First-principles data

r²SCAN, from the optical spectrum gives Pd2HgSe3 (P-3m1) a plasma energy of the free electrons of 1.98 eV. r²SCAN, from the optical spectrum predicts that Ga7Pt2Ca (I4/mmm) has a plasma energy of the free electrons of 5.73 eV. r²SCAN, from the optical spectrum predicts that YRh2 (Fd-3m) has a plasma energy of the free electrons of 3.70 eV. r²SCAN, from the optical spectrum predicts that CaBe2Ge2-type Ni2ThP2 has a plasma energy of the free electrons of 3.24 eV. r²SCAN, from the optical spectrum gives ZnBaSb2 (I4/mmm) a plasma energy of the free electrons of 3.44 eV. PBE, from the optical spectrum gives NiLuP (P-6m2) (wavelength: 633, thickness: 10) a plasma energy of the free electrons of 4.37 eV. r²SCAN, from the optical spectrum predicts that Al2CuLi (Fm-3m) has a plasma energy of the free electrons of 5.82 eV. PBEsol, from the optical spectrum gives ZrMg6CaB4 (P3m1) (wavelength: 800, thickness: 10) a plasma energy of the free electrons of 4.05 eV. PBE, from the optical spectrum predicts that SrGa3Si (I4mm) (wavelength: 800, thickness: 10) has a plasma energy of the free electrons of 5.07 eV. r²SCAN, from the optical spectrum gives D022 Al3Ti a plasma energy of the free electrons of 4.41 eV. r²SCAN, from the optical spectrum gives Ga3MgBa (I-4m2) a plasma energy of the free electrons of 4.05 eV. r²SCAN+rVV10, from the optical spectrum gives CaC2 (Immm) a plasma energy of the free electrons of 3.88 eV.